Computed values

formula & symmetry & method & remark & mixing energy relative to Ba$_{5}$Au$_{2}$O$_{8}$ and Sr$_{5}$Au$_{2}$O$_{8}$ in the I4/mmm structure [meV per atom] \\
\hline
tetragonal Au$_{2}$Sr$_{4}$BaO$_{8}$ & I4/mmm & PBEsol+D3(BJ) & doubtful: it includes the strain energy of another functional's geometry & -6.431 \\
Ba4SrAu2O8 & I4/mmm & DFT-LDA & doubtful: it includes the strain energy of another functional's geometry & 35.43 \\